DFT results

[PBEsol] Pd diffusion along the coincidence interface of Cu(111) with N-terminated WC-type TaN(0001), 4:3 coincidence cell, rotation angle 30°, TaN strained by -0.6% and -0.6% (remark: the same calculation in r2SCAN missed its lab check; an idealized interface): Em of the substitutional Pd–Cu vacancy pair along [-101] = 1.20 eV, Em of the substitutional Pd–Cu vacancy pair along [1-21] = 1.20 eV